At the r2SCAN + T-matrix and Boltzmann transport level, a Ru_C center in cubic diamond (C) (1 × 10²⁰ cm⁻³ defects in the +1 charge state, 1 unpaired electron each, excluding scattering by free carriers) (remark: this method missed its lab check on dopants that give free carriers; leaves out scattering by the defect's spin or reorientation; rough, as its electronic state depends on the k-points; sensitive to a small gap between the defect's levels) shows a lattice thermal conductivity κL at 300 K for a boundary mean free path of 20 nm of 61.8 W/m·K, a lattice thermal conductivity κL at 300 K for a boundary mean free path of 100 nm of 163 W/m·K and a lattice thermal conductivity κL at 300 K for a boundary mean free path of 1000 nm of 296 W/m·K.